Computed values

When aluminium phosphide (AlP) [P63/mmc, #194] is calculated with DFT-LDA, the lowest optical phonon at the zone centre (negative if imaginary) is -259.6 cm⁻¹.
We ran PET-OMat-S (machine-learned potential) on Cu3TaSe4 [I-42m] and found that its lowest optical phonon at the zone centre (negative if imaginary) is 51.59 cm⁻¹.
We ran PET-OMat-S (machine-learned potential) on Nb4AgAlC2 [P-6m2] and found that its lowest optical phonon at the zone centre (negative if imaginary) is 62.17 cm⁻¹.
When Pt6Ga8Si [R-3, #148] is calculated with PET-MAD-S 1.6 (machine-learned potential), the lowest optical phonon at the zone centre (negative if imaginary) is 58.26 cm⁻¹.